First-principles data

Task: estimate the LAK on r2SCAN geometries result for an O atom (bonded to 2 Ga and 1 Zn; 3.59 Å from the defect) at interstitial H (charge +1; as a hydroxyl; nearest metals Zn at 2.5 Å, In at 2.7 Å, Zn at 3.0 Å, Zn at 3.1 Å and Ga at 3.4 Å) in low-density a-InGaZnO4 (ρ = 5.24 g/cm³) (remark: such values missed their lab check; a learned potential made the glass; includes a lasting rearrangement of the glass).
Answer: ¹⁷O quadrupolar coupling constant C_Q 3.31 MHz

Task: estimate the DD-r2SCAN result for Si on the N site paired with Si on the N site (SiN–SiN) in β-Si3N4 (energetically preferred configuration in each charge state) (remark: the pair may not be bound; not checked against measurements).
Answer: lowest eigenvalue of the elastic dipole tensor in charge state +2, with the Fermi level at the VBM (positive for lattice expansion) 12.3 eV, intermediate principal value of the elastic dipole tensor (positive = expansive) for charge state +2, Fermi level at the VBM 72.1 eV and largest principal value of the elastic dipole tensor in charge state +2 with the Fermi level at the VBM (positive for lattice expansion) 72.1 eV

Task: estimate the GGA-PBEsol result for polar orthorhombic ZrO2 (space group Pca2₁) ((011) orientation, -2% biaxial strain, uniform P reversal, +P → tetragonal → -P) (remark: the same calculation in r2SCAN+rVV10 missed its lab check; real films switch at far lower fields).
Answer: intrinsic coercive field from the maximum slope of the switching path, forward 9.9 MV/cm and intrinsic coercive field from the maximum slope of the switching path, backward 9.6 MV/cm

Q: What does HSE06 give for substitutional Ag on the Hf site (AgHf) in HfZrO4 (Pc) (net magnetization 2 μB (q = +1), 1 μB (q = 0), metastable geometry for q = 0) (remark: the same atoms are lower as another defect)?
A: The total mass-weighted distortion ΔQ (+1/0) is 2.86 amu^½ Å and the largest atom displacement on changing charge state, +1/0 is 0.16 Å.

Q: What does r2SCAN+rVV10//rev-vdW-DF2 give for the reaction SiF3* → SiF2* + F* on Si/Ti-terminated Ti5Si3(0001) (remark: not checked against measurements; run without spin, with rev-vdW-DF2's change with spin added; the program warned about an electronic state)?
A: The surface reaction energy ΔE, each adsorbate in its own cell is -0.85 eV.

Task: estimate the GGA-PBEsol result for the band of the O-H stretch of weakly hydrogen-bonded OH bonded to two Hf (one mode per cell) at the reacting site after the step O-H* + MoO2Cl2 → O-MoO2Cl* + HCl on hydroxylated monoclinic HfO2(001), with 7.6 bridging OH per nm² (1.1 nm² cell) (remark: not checked against measurements; the product may have lower forms).
Answer: per-cell infrared absorption intensity for light polarized normal to the surface 39 km/mol

Task: estimate the DD-r2SCAN result for substitutional Tc on the Al site (TcAl) in α-Al2O3 (R-3c) (total spin moment of 1 μB in the -1 charge state and 0 μB in the -2 charge state).
Answer: (-1/-2) charge transition level above the VBM 8.05 eV and (-1/-2) charge transition level below the CBM 2.10 eV

Q: What does r²SCAN give for substitutional Si on the Y site paired with substitutional Si on the Y site (SiY–SiY) in cubic Y2O3 (Ia-3) (charge +2, C1 symmetry, local vibrational mode: the 7th highest of 8, mainly a stretch of O-Si)?
A: The fractional contribution to the mode's kinetic energy from the larger contributor of 2 oxygen atoms 1.69 Å from the defect's silicon is 0.47, the modal KE fraction on the other defect Si is 0.18, the fraction of the mode's kinetic energy on one O atom 1.66 Å from the defect Si atom is 0.14, the fraction of the mode's kinetic energy on one O atom 1.68 Å from the defect Si atom is 0.07 and the KE(O)/KE(mode) for O at 1.69 Å from defect Si (lower ratio of 2 such atoms) is 0.04.